Task: estimate the GGA-PBEsol result for Ta2Si (space group I4/mcm) (at 8 GPa).
Answer: resistivity from phonons at 300 K (in the basal plane) 41.84 μΩ cm, resistivity from phonons at 300 K (along c) 24.62 μΩ cm, electron-phonon coupling constant λ 0.341 and electrons' mean free path at 300 K 5.724 nm
Experimentally, Ta2Si (C16, I4/mcm) at ambient pressure has a resistivity of 124 μΩ cm. Experimentally, Ta2Si (I4/mcm) at ambient pressure has a resistivity of 124 μΩ cm (293 K).

Task: estimate the GGA-PBEsol result for fcc elemental silver (+1.5% biaxial strain in the (001) plane, other dimensions held).
Answer: resistivity from phonons at 300 K (in the basal plane) 1.853 μΩ cm, resistivity from phonons at 300 K (along c) 1.849 μΩ cm, electron-phonon coupling constant λ 0.136 and electrons' mean free path at 300 K 47.35 nm
Experimentally, unstrained Ag (Fm-3m) has a resistivity of 1.62 μΩ cm (bulk) and an electron–phonon coupling constant of 0.1 (empirical, from tunnelling, Tc and specific heat). Experimentally, unstrained Ag (cubic, Fm-3m) has a resistivity of 1.59 μΩ cm (293 K).

Task: estimate the r²SCAN result for ZrNbC₂ (space group P4/mmm) (1 + 1 superlattice).
Answer: resistivity from phonons at 300 K (in the basal plane) 31.36 μΩ cm, resistivity from phonons at 300 K (along c) 19.96 μΩ cm, electron-phonon coupling constant λ 0.805 and electrons' mean free path at 300 K 4.516 nm
As measured, Zr0.5Nb0.5C (alloy, Fm-3m) has a resistivity of 68 μΩ cm (before irradiation).

Task: estimate the r²SCAN result for AgAu₃ (space group P3̄m1).
Answer: resistivity from phonons at 300 K (in the basal plane) 2.842 μΩ cm, resistivity from phonons at 300 K (along c) 4.695 μΩ cm, electron-phonon coupling constant λ 0.221 and electrons' mean free path at 300 K 28.75 nm